Simulation summary

Calculations on C (Ia-3) (+2.4% equibiaxial strain in (110), other strain components zero) with SCC-DFTB (tight binding) yield a calculated electronic band gap of 3.9 eV. In the lab, unstrained C (diamond, Fd-3m) shows a band gap of 5.6 eV (300 K).